First-principles data

r²SCAN gives interstitial vanadium diffusion in IrSi [Pnma, #62] (c > a > b) a vanadium Bader net charge in the minimum-energy state of 1.05 e, a magnetic moment of the vanadium atom in the minimum-energy configuration of 0.73 μ_B, a ΔV$_{rel}$ (ground state) of 18.0 Å³, a shortest V–Si interatomic distance in the most stable configuration of 2.32 Å and a shortest V–Ir interatomic distance in the most stable configuration of 2.42 Å.
r²SCAN gives V on Ti's site in TiSi2 [Cmcm] a partial charge on vanadium from Bader analysis of 0.92 e, a local magnetic moment on V of 0 μ_B, a trace of the relaxation volume tensor of -3.8 Å³ and a minimum V-Si distance of 2.56 Å.
r²SCAN+rVV10 predicts that a single V atom adsorbed on a free-standing 1H-MoS$_{2}$ monolayer containing one substitutional Re at one Mo site (in its adsorbed configuration) has an atoms-in-molecules (AIM) charge on V of 1.09 e, a Hirshfeld spin moment of V of 2.92 μ_B, a net magnetic moment (spin) of 4 μ_B, a minimum V–S distance of 2.26 Å and a minimum V–Re distance of 2.77 Å.
r²SCAN gives Ir-site vanadium in AlIr [Pm$\bar{3}$m, #221] a partial charge on vanadium from Bader analysis of 0.47 e, a local magnetic moment on V of 2.23 μ_B, a trace of the relaxation volume tensor of 1.6 Å³, a minimum V-Al distance of 2.61 Å and a minimum V-Ir distance of 2.98 Å.